Computed values

Task: estimate the DFT (r2SCAN) result for V3Cr3B4 (space group Amm2).
Answer: interband ε2 (0.5 eV) 71, interband ε2 (0.75 eV) 49, interband ε2 (1 eV) 40, interband ε2 (1.25 eV) 35, interband ε2 (1.5 eV) 32 and interband ε2 (2 eV) 26